Computed values

Compound & Theory & Binding of H2O [kJ/mol] & Density [g/cm³] & Largest sphere that passes [Å] \\
\hline
Sn center in a CHA zeosil containing 3 Ge & r2SCAN-D4 & 81.6 & 1.96 & 3.6 \\